Freon 116 [No. 148] by BSE on r2SCAN -> X-ray linear dichroism (XLD) at the carbon K edge 25.20 Mb, redshift of the first carbon K-edge peak from the conduction band onset by the Bethe-Salpeter equation 6.8 eV
TaCOF7 [No. 8] by BSE on r2SCAN -> X-ray linear dichroism (XLD) at the carbon K edge 29.40 Mb, redshift of the first carbon K-edge peak from the conduction band onset by the Bethe-Salpeter equation 8.2 eV
GeCOF6 [P1] by BSE on r2SCAN -> X-ray linear dichroism (XLD) at the carbon K edge 28.10 Mb, redshift of the first carbon K-edge peak from the conduction band onset by the Bethe-Salpeter equation 7.5 eV
AlCO3F [No. 174] by BSE on r2SCAN -> X-ray linear dichroism (XLD) at the carbon K edge 27.00 Mb, redshift of the first carbon K-edge peak from the conduction band onset by the Bethe-Salpeter equation 7.0 eV